First-principles data

Within HSE06, Ga2BaGeO6 (R-3) is found to have a computed band-gap energy of 5.18 eV. ZnPo (P63mc) was studied in GGA-PBEsol, where its G_VRH equals 17.58 GPa, its Young's modulus (Voigt–Reuss–Hill average) equals 46.35 GPa, its relative energy vs. the sphalerite-type polymorph equals 9.08 meV atom⁻¹, its ν_H equals 0.318, its longitudinal acoustic velocity (polycrystalline average) equals 2.995 km s⁻¹ and its transverse wave speed c_T in a polycrystalline solid equals 1.546 km s⁻¹. Within LDA (VWN), Zn17Ce2 (R-3m) is found to have a DOS near E_F (about ±0.4 eV) of 1.061 states/eV per atom, a spin polarisation of the electronic states near the Fermi level of 44.63 % and a max. atomic spin moment m_s of 0.603 Bohr magnetons. RuCo2CuRh2Al6 (Pmm2) was studied in r²SCAN+rVV10, where its average volume per atom equals 12.5 A^3/atom. TaAg2LiSe4 (P-42m) was studied in WC, where its heat of formation equals -0.58 eV per atom. Within r²SCAN, Al4CoFeO8 (F-43m) (in the CdCoAl4O8 lattice) is found to have a DOS near E_F (about ±0.4 eV) of 0.240 states/eV per atom, a spin polarisation of the electronic states near the Fermi level of -100 % and a max. atomic spin moment m_s of 3.429 Bohr magnetons. Within rVV10, C14H6Br2O2 (P-1) (at 8 GPa) is found to have a maximum first-shell C–neighbour separation r_max of 1.463 Å and a dilatation ΔV/V of -20.14 %. Within PBEsol+DMFT, AlSnIr2Fe2Ti2 (P-4m2) (under uniaxial strain of -3% in the [110] direction) is found to have a largest lasting magnetic moment of any d shell in the paramagnetic regime of 0.649 Bohr magnetons, an instantaneous d-shell moment (maximum over sites) of 1.775 Bohr magnetons and a quasiparticle mass enhancement factor m*/m_b of 2.042.